Formula  Case  Theory  Remark  Initial-state O 1s binding-energy shift (relative to its element's mean in the defect-free film) [eV]  Initial-state O 1s binding-energy shift (relative to the same atom without the defect) [eV]
amorphous InGaZnO4 of low density (5.24 g/cm³)  O atom (bonded to 2 In and 1 Ga; 3.74 Å from the defect) at interstitial H (charge -1; as a hydroxyl; nearest metals In at 2.4 Å, In at 2.5 Å, Zn at 2.6 Å, Zn at 2.8 Å and Ga at 3.1 Å)  r2SCAN  not checked against measurements; a learned potential made the glass; metals trap two of the electrons, and in HSE06 such forms are almost never as stable as charge +1; includes a lasting rearrangement of the glass; without the cell's charged background, about 0.2 eV higher per unit of positive charge; with the core hole its sign may differ  0.11  -0.35